When Ba2CN2Br2 in C2/m is calculated with PET-OMat-S (machine-learned potential), the frequency of the lowest Γ-point optical mode (negative values denote imaginary frequencies) is 58.18 cm^-1.
When Sc3HfC2Sb2 in P3m1 is calculated with PET-OMat-S (machine-learned potential), the frequency of the lowest Γ-point optical mode (negative values denote imaginary frequencies) is 60.24 cm^-1.
We ran DFT-LDA on HfMn2P2 in I4/mmm and found that its frequency of the lowest Γ-point optical mode (negative values denote imaginary frequencies) is 109.4 cm^-1.
We ran DFT (PBEsol) on RbGaP in C2/m and found that its frequency of the lowest Γ-point optical mode (negative values denote imaginary frequencies) is 65.35 cm^-1.
We ran PET-OMat-S (machine-learned potential) on Ca6NiAs2 in P-62m and found that its frequency of the lowest Γ-point optical mode (negative values denote imaginary frequencies) is 68.98 cm^-1.
When MgMn2O8 in P-3m1 is calculated with rVV10, the frequency of the lowest Γ-point optical mode (negative values denote imaginary frequencies) is -43.71 cm^-1.
When RuIr5Ga4 in P4/mmm is calculated with SevenNet-l3i5 (machine-learned potential), the frequency of the lowest Γ-point optical mode (negative values denote imaginary frequencies) is 27.94 cm^-1.
When MoRhPt in I4mm is calculated with DFT (PBEsol), the frequency of the lowest Γ-point optical mode (negative values denote imaginary frequencies) is 119.4 cm^-1.
We ran DFT (PBEsol) on MoNi8 in I4/mmm and found that its frequency of the lowest Γ-point optical mode (negative values denote imaginary frequencies) is 169.7 cm^-1.
We ran PET-OMat-S (machine-learned potential) on IrCoGe2 in P4/mmm and found that its frequency of the lowest Γ-point optical mode (negative values denote imaginary frequencies) is 51.93 cm^-1.
We ran PET-OMat-S (machine-learned potential) on Mg3RuRh2Sn3 in P-62m and found that its frequency of the lowest Γ-point optical mode (negative values denote imaginary frequencies) is 87.30 cm^-1.
When Mn2Fe in C2/m is calculated with MEAM (force field), the frequency of the lowest Γ-point optical mode (negative values denote imaginary frequencies) is 100.2 cm^-1.
When Ti2Nb3Ru5 in C2/m is calculated with DFT (PBEsol), the frequency of the lowest Γ-point optical mode (negative values denote imaginary frequencies) is 99.32 cm^-1.
We ran r2SCAN meta-GGA on NiRhF6 in P312 and found that its frequency of the lowest Γ-point optical mode (negative values denote imaginary frequencies) is 152.1 cm^-1.
When RuPtP in F-43m is calculated with PET-MAD-S 1.6 (machine-learned potential), the frequency of the lowest Γ-point optical mode (negative values denote imaginary frequencies) is 211.9 cm^-1.
We ran MEAM (force field) on Co2Al in Cmmm (remark: doubtful: it relaxed to a cell whose proportions differ from the given one's by over 8%) and found that its frequency of the lowest Γ-point optical mode (negative values denote imaginary frequencies) is 20.11 cm^-1.